| formula | system | theory | remark | result |
|---|---|---|---|---|
| pristine Pt(111) | ordered monolayer of the carboxylic acid C12H24O2 (R-COOH → RCOO* + ½ H2, R = undecyl), surface density 3.75 molecules per nm², 1 in each cell | r²SCAN+rVV10 on rev-vdW-DF2 geometries | this kind of calculation missed its lab check; such changes were mostly too negative | work function change upon coating -1.90 eV |
| rutile TiO₂, clean (110) surface | ordered monolayer of the amine C10H6F17N (R-NH2 → RNH2*, R = 1H,1H,2H,2H-perfluorodecyl), surface density 2.09 molecules per nm², 2 in each cell | BEEF-vdW on rev-vdW-DF2 geometries | this kind of calculation missed its lab check; sensitive to the slab's thickness; such changes were mostly too negative | ΔΦ (vacuum level shift, no band bending) -0.71 eV |
| rutile SnO₂, clean (110) surface | ordered monolayer of the amine C4H11N (R-NH2 → RNH2*, R = butyl), surface density 3.11 molecules per nm², 2 in each cell | rev-vdW-DF2 | this kind of calculation missed its lab check; sensitive to the slab's thickness; such changes were mostly too negative | ΔΦ (vacuum level shift, no band bending) -2.40 eV |
| pristine Ni(111) | ordered monolayer of the carboxylic acid C12H24O2 (R-COOH → RCOO* + ½ H2, R = undecyl), surface density 4.81 molecules per nm², 1 in each cell | optB88-vdW on rev-vdW-DF2 geometries | this kind of calculation missed its lab check; such changes were mostly too negative; noisy by about 0.05 eV | work function change upon coating -1.42 eV |
| pristine Cu(110) | ordered monolayer of the thiol C6H6S (R-SH → RS* + ½ H2, R = phenyl), surface density 4.46 molecules per nm², 2 in each cell | rev-vdW-DF2 | this kind of calculation missed its lab check; without the metal adatoms that real thiolates bind; such changes were mostly too negative; a thicker slab binds a little more weakly | work function change upon coating -0.69 eV |
| rutile GeO₂, clean (110) surface | ordered monolayer of the alcohol C4H10O (R-OH → RO* + H*, R = butyl, H* on a surface anion), surface density 2.8 molecules per nm², 1 in each cell | rev-vdW-DF2 | this kind of calculation missed its lab check; sensitive to the slab's thickness; such changes were mostly too negative | ΔΦ (vacuum level shift, no band bending) -1.66 eV |
| clean hexagonal La₂O₃(0001) | ordered monolayer of the thiol C12H26S (R-SH → RS* + H*, R = dodecyl, H* on a surface anion), surface density 2.99 molecules per nm², 2 in each cell | rev-vdW-DF2 | this kind of calculation missed its lab check; such changes were mostly too negative; includes a rearrangement of the surface | ΔΦ (vacuum level shift, no band bending) -0.11 eV |
| bare RuO2(110) | ordered monolayer of the sulfonic acid C6H6O3S (R-SO3H → RSO3* + H*, R = phenyl, H* on a surface anion), 3.4 molecules per nm², 2 per cell | BEEF-vdW on rev-vdW-DF2 geometries | this kind of calculation missed its lab check; r2SCAN+rVV10's magnetism here may be an artefact; such changes were mostly too negative; without spin, though the layer may be magnetic | work function change upon coating -0.73 eV |
| pristine Ir(111) | ordered monolayer of the thiol C6H6S (R-SH → RS* + ½ H2, R = phenyl), surface density 3.93 molecules per nm², 2 in each cell | optB88-vdW on rev-vdW-DF2 geometries | this kind of calculation missed its lab check; such changes were mostly too negative; noisy by about 0.05 eV | work function change upon coating -1.84 eV |
| bare Ru(0001) | ordered monolayer of the thiol C18H38S (R-SH → RS* + ½ H2, R = octadecyl), 5.29 molecules per nm², 1 per cell | r²SCAN+rVV10 on rev-vdW-DF2 geometries | this kind of calculation missed its lab check; such changes were mostly too negative | work function change upon coating -2.46 eV |
| uncoated GaN(101̄0) substrate | ordered monolayer of the alcohol C4H10O (R-OH → RO* + H*, R = butyl, H* on a surface anion), surface density 2.43 molecules per nm², 2 in each cell | BEEF-vdW on rev-vdW-DF2 geometries | this kind of calculation missed its lab check; such changes were mostly too negative | ΔΦ (vacuum level shift, no band bending) -0.40 eV |
| pristine Nb(110) | ordered monolayer of the thiol C4H10S (R-SH → RS* + ½ H2, R = butyl), surface density 4.34 molecules per nm², 1 in each cell | rev-vdW-DF2 | this kind of calculation missed its lab check; such changes were mostly too negative | work function change upon coating -2.13 eV |